Calculated properties

KSnS₃ in P1̄, (001) in-plane biaxial strain of -1.5%
functional: r²SCAN
elastic strain energy: 1.218 meV per atom
average of the two in-plane principal stresses (tension taken as positive): -0.463 GPa

TiSnSeTe₃ in P3m1
functional: HISS+SOC
theoretical bandgap energy: 0.00 eV

ordered ZnSn₀.₅Si₀.₅Sb₀.₅As₁.₅ in P1
functional: r²SCAN
volume: 24.8 Å³/atom

KCdBiCl₆ in P312
functional: PBEsol
volume: 31.1 Å³/atom